First-principles data

* La6Sb3AsS2 (C2/m): r²SCAN+rVV10 DOS(E_F) 0.37 per eV per atom
* Ti5Nb2O14 (Cmmm): r²SCAN+U DOS(E_F) 0.14 per eV per atom
* Hf2In (I4/mmm): r2SCAN DOS(E_F) 0.90 per eV per atom
* intermetallic ZrTiFe (Imma): r2SCAN DOS(E_F) 0.53 per eV per atom
* Y4Zn2S (C2/m): r2SCAN DOS(E_F) 0.49 per eV per atom
* intermetallic Au12Zn6In (R-3): r2SCAN DOS(E_F) 0.25 per eV per atom
* tungsten nickel silicide WNi9Si2 (P4/mmm): r2SCAN DOS(E_F) 0.72 per eV per atom
* MoPt6In (P4/mmm): r2SCAN DOS(E_F) 0.54 per eV per atom
* yttrium zinc telluride Y2Zn2Te (P-6m2): r2SCAN DOS(E_F) 0.58 per eV per atom
* molybdenum aluminum germanide Mo6AlGe (Pm-3): r2SCAN DOS(E_F) 0.50 per eV per atom
* AlZnCu4TiSc (P4/mmm): r2SCAN DOS(E_F) 0.42 per eV per atom
* intermetallic Co7Rh3 (C2/m): r2SCAN DOS(E_F) 0.78 per eV per atom
* niobium monoboride (Pnma): r2SCAN DOS(E_F) 0.20 per eV per atom
* manganese tantalum selenide Mn2TaSe6 (C2/m): r²SCAN+rVV10 DOS(E_F) 0.35 per eV per atom
* Sr7La (Fm-3m): r2SCAN DOS(E_F) 0.83 per eV per atom
* intermetallic UIr (Cmcm): r2SCAN DOS(E_F) 1.46 per eV per atom
* HfZr2TaN4 (P2/m): r2SCAN DOS(E_F) 0.34 per eV per atom
* intermetallic MoGa5 (R-3c): r2SCAN DOS(E_F) 0.21 per eV per atom
* intermetallic Sr8RhAu2 (C2/m): r2SCAN DOS(E_F) 0.64 per eV per atom
* Ba2Zn5Al3 (P-4m2): r2SCAN DOS(E_F) 0.56 per eV per atom
* ordered YTe0.5Se0.25S0.25 (P2/m): r²SCAN+rVV10 DOS(E_F) 0.31 per eV per atom
* lanthanum aluminum silicide La2AlSi (Pmc21): r2SCAN DOS(E_F) 0.45 per eV per atom
* strontium magnesium zinc germanide SrMgZn2Ge2 (P-3m1): r2SCAN DOS(E_F) 0.12 per eV per atom
* intermetallic CaLa2Cu9 (R-3m): r2SCAN DOS(E_F) 0.40 per eV per atom
* intermetallic SrMgAg (P-62m): r2SCAN DOS(E_F) 0.64 per eV per atom
* intermetallic NiPtAl2 (P4/mmm): r2SCAN DOS(E_F) 0.36 per eV per atom
* HfZr2B6 (P6/mmm): r2SCAN DOS(E_F) 0.085 per eV per atom
* intermetallic LaNi2Al3 (Cmcm): r2SCAN DOS(E_F) 0.42 per eV per atom
* MgNi6P4 (P-6m2): r2SCAN DOS(E_F) 0.47 per eV per atom
* intermetallic ScPdIn2 (I4/mmm): r2SCAN DOS(E_F) 0.63 per eV per atom
* BaRh5Si3 (Cmcm): r2SCAN DOS(E_F) 0.81 per eV per atom
* intermetallic MnNi2Ir (I-4m2): r2SCAN DOS(E_F) 0.72 per eV per atom